Calculated properties

With HSE06 with spin-orbit coupling, we obtain for chalcopyrite AISe a Rashba parameter at the conduction band minimum (HSE06) of 0.06 eV Å, a Rashba spin-orbit coupling parameter at the top of the valence band in HSE06 of 0.29 eV Å, a HSE06 overall share of conduction-band-edge spins along a single axis of 50 %, a difference between the minimum direct gap and the fundamental gap (HSE06+SOC) of 0.00 eV, an overall proportion of VBM spin polarization along one axis from HSE06 of 50 % and a valley splitting at the valence band maximum (HSE06) of 0.000 meV.

Calculations on orthorhombic K2Zn2SbP (space group Pmm2) with HSE06 with spin-orbit coupling yield a Rashba parameter at the conduction band minimum (HSE06) of 0.14 eV Å, a proportion of conduction band edge spin polarization along one axis, HSE06 hybrid functional of 94 %, a HSE06 overall share of conduction-band-edge spins along a single axis of 94 %, a valley splitting at the valence band maximum (HSE06) of 0.000 meV and a difference between the minimum direct gap and the fundamental gap (HSE06+SOC) of 0.09 eV.